Simulation summary

- bare α-quartz SiO2(0001) reconstructed with surface Si-O-Si bridges, band of the antisymmetric Si-C stretch of CH3 bonded to Si (mixed with the rock of CH3 bonded to Si; one mode per cell) at the reacting site after the step SiMe3(NMe2) → SiMe3* + NMe2*, cell area 1.4 nm²: r2SCAN+rVV10 (remark: such values missed their lab check in r2SCAN+rVV10; the product may have lower forms) harmonic wavenumber 681 cm-1, harmonic wavenumber with D in place of H 548 cm-1